Simulation summary

[optB88-vdW//rev-vdW-DF2] decomposition of chemisorbed or physisorbed SiF2CH3 to surface-bound SiFCH3 and F on Si/Ti-terminated Ti5Si3(0001) (remark: the same calculation in rev-vdW-DF2 missed its lab check; the program warned about an electronic state): activation barrier from the adsorbed reactant = 1.16 eV
[r2SCAN] a-InGaZnO (In:Ga:Zn = 2:1:2), In atom (bonded to 6 O; 3.24 Å from the defect) at interstitial H (charge -1; as H on metal; nearest metals Zn at 1.7 Å, Zn at 1.8 Å, In at 3.0 Å, Ga at 3.0 Å and In at 3.2 Å) (remark: not checked against measurements; a learned potential made the glass; usually not the lowest form at this charge; without the cell's charged background, about 0.2 eV higher per unit of positive charge; with the core hole its sign may differ): initial-state In 1s binding-energy shift (relative to its element's mean in the defect-free film) = -0.10 eV, initial-state In 1s binding-energy shift (relative to the same atom without the defect) = 0.13 eV
[HSE06] α-Al2O3, point defect Ru(i), charge +3, spin 1/2, about C1 symmetry, nucleus: Al with 6 O at 1.85 to 1.99 Å, 3.37 Å from the atom with the most spin, the lower in isotropic coupling's size of 2 such (remark: the isotropic part lacks core polarization): principal ²⁷Al hyperfine value (smallest in size) = 6.59 MHz, principal ²⁷Al hyperfine value (middle in size) = 6.79 MHz, principal ²⁷Al hyperfine value (largest in size) = 10.4 MHz
[TASK] interstitial-type O defect near the boundary of non-crystalline HfO2 on non-crystalline InGaZnO4, 3.8 Å into amorphous HfO2 from interface 1, bonded to 3 Hf at charge +2 and to 1 Ga + 2 Hf + 1 In at charge -2 (remark: one site in one model; one charge is only metastable; the defect moves or rebonds away from this site; the same calculation in HSE06 missed its lab check): transition level above valence band of amorphous InGaZnO4 (+1/0) = -0.13 eV
[PW6B95-D3(BJ)//ωB97X-D3(BJ)] reactant complex for gas-phase oxidative addition of N2H4 to NiCl2 to give Ni(NH2)2Cl2, total spin 1 (remark: not checked against measurements): enthalpy at 298 K relative to the separated reactants = -125.4 kJ/mol
[HSE06] Ge, point defect Rh(Ge), lowest-energy structure taken separately for each charge: change in formation energy at a hydrostatic volume change of -1.5% (charge +1, Fermi level at the valence band top) = -28 meV, change in formation energy at a hydrostatic volume change of +1.5% (charge +1, Fermi level at the valence band top) = 28 meV, change in formation energy at -2% biaxial strain in the (001) plane in the most favourable orientation (charge +1, Fermi level at the valence band top) = 29 meV, change in formation energy at +2% biaxial strain in the (001) plane in the most favourable orientation (charge +1, Fermi level at the valence band top) = 205 meV, change in formation energy at -1% strain under uniaxial stress along [110] in the most favourable orientation (charge +1, Fermi level at the valence band top) = 54 meV, change in formation energy at +1% strain under uniaxial stress along [110] in the most favourable orientation (charge +1, Fermi level at the valence band top) = 53 meV
[PBEsol] α-cristobalite SiO2(101) with 4.9 single silanols per nm², band of the Hf-N stretch of N bonded to two C and Hf (mixed with the torsion of CH3 bonded to C; one mode per cell) at the reacting site after the step O-H* + Hf(NEt2)4 → O-Hf(NEt2)3* + HNEt2, 1.6 nm² cell (remark: not checked against measurements; the product may have lower forms; less sure, as it couples to atoms that were held; rough, from few k-points): infrared intensity (per cell, summed over both in-plane directions) = 1.8 km/mol
[PW6B95-D3(BJ)//ωB97X-D3(BJ)] product complex of the gas-phase ligand exchange Ir(acac)(cod) + Al(CH3)2Cl → Ir(cod)Cl + Al(acac)(CH3)2, singlet; acac: acetylacetonate, cod: 1,5-cyclooctadiene (remark: not checked against measurements): enthalpy at 298 K relative to the separated reactants = -172.5 kJ/mol